LDA+U predicts that In4Nb2VPO16 [Imm2] (remark: doubtful: it includes the strain energy of another functional's geometry) has a mixing energy relative to In2NbVO8 and In2NbPO8 in the Amm2 structure of 3.657 meV/atom.